With DFT-r2SCAN, we obtain for the Cr-Ru-Ir compound Cr4RuIr4 in Imm2 (remark: doubtful: the average over energy may be far from the value at the Fermi level itself, and can even change the other way) a DOS near E_F (about ±0.2 eV) of 1.080 states/eV per atom.
Calculations on scandium phosphide (ScP) in P-6m2 (-1.5% [11-20] uniaxial strain) with DFT-r2SCAN yield a DOS near E_F (about ±0.2 eV) of 0.094 states/eV per atom, a ΔE vs. the undeformed cell of 2.073 meV atom⁻¹ and a uniaxial stress (tension positive) of -2.174 GPa.